First-principles data

## F_N substitutional defect at the 180° DW on (21-30) in wz-GaN, IDB*, kink density 1 per 2.5 cells, wall displacement via kink migration, charge +2, wall coverage one defect per 87 Å²
r2SCAN+rVV10 results
remark: not checked against measurements; uncorrected for its images' field, which can attract the wall
energy barrier for the domain wall to step through the defect in the easier direction: 0.692 eV
migration barrier for the domain-wall step through the defect, harder direction: 0.698 eV
overall migration barrier of the domain wall past the defect in the easier direction: 1.498 eV
overall migration barrier of the domain wall past the defect in the harder direction: 1.590 eV

## N-for-O substitution at the (010)-plane 180° ferroelectric domain wall in o-phase (Pca2_1) HfO2, with the tetragonal pattern kept and the polar layers in register, at +1% biaxial strain across the polar axis, charge -1, defect at (0.25, 0.75, 0.25) of the non-polar parent's cell, 3-fold O site, one defect per 53 Å² of wall, wall moving with oxygen staying in its cation tetrahedron
r2SCAN on r2SCAN+rVV10 geometries results
remark: not checked against measurements; uncorrected for its images' field, which can attract the wall
energy barrier for the domain wall to step through the defect in the easier direction: 0.076 eV
migration barrier for the domain-wall step through the defect, harder direction: 0.084 eV
overall migration barrier of the domain wall past the defect in the easier direction: 0.433 eV
overall migration barrier of the domain wall past the defect in the harder direction: 0.433 eV